{"compound": "WVO4", "space_group": "Cmmm", "method": "DFT-PBE", "ΔH_f [eV per atom]": -2.13}
{"compound": "BeTa3Ga", "space_group": "Cmmm", "method": "PET-OMat-S (machine-learned potential)", "ΔH_f [eV per atom]": -0.23}
{"compound": "WMo2Si6", "space_group": "C222", "method": "DFT-r2SCAN", "ΔH_f [eV per atom]": -0.37}
{"compound": "MoW2O9", "space_group": "P-3m1", "method": "DFT-r2SCAN", "ΔH_f [eV per atom]": -2.16}
{"compound": "VTaC2", "space_group": "R-3m", "method": "DFT-PBE", "remark": "doubtful: it includes the strain energy of another functional's geometry", "ΔH_f [eV per atom]": -0.51}
{"compound": "TiSiC2", "space_group": "P3m1", "method": "DFT (LDA)", "remark": "doubtful: it includes the strain energy of another functional's geometry", "ΔH_f [eV per atom]": -0.14}
{"compound": "SrPbTiSnO6", "space_group": "F-43m", "method": "revPBE", "ΔH_f [eV per atom]": -2.22}
{"compound": "BaSnF4", "space_group": "P4/nmm", "method": "SevenNet-0 (machine-learned potential)", "remark": "doubtful: it includes the strain energy of another functional's geometry", "ΔH_f [eV per atom]": -3.07}